Simulation summary

At the BEEF-vdW level, Ca4Al3Si (Pmm2) shows an electronic DOS in a window of about ±0.4 eV centered on the Fermi energy of 0.578 states/eV per atom.
At the WC level, neutral V_Cd (site 2 of 3) in trigonal Cd6S5Se (P31m) (36-atom supercell) (remark: doubtful: the moment doesn't fit the electron count, so bands are partly filled on this k-mesh) shows a net μ_spin per cell of 1.028 Bohr magnetons and a maximum local spin moment of 0.191 Bohr magnetons.
At the HSE06 level, the (001) facet of orthorhombic YZr5Zn6 (Immm) (d_slab = 14.1 Å) shows an electronic DOS in a window of about ±0.2 eV centered on the Fermi energy of 0.500 states/eV per atom.
At the HSE12s level, a (110) surface slab of MgZrZn2 (roughly 12 Å in thickness, outermost Mg sites occupied by Hf) shows a calculated E_gap of 0.0 eV.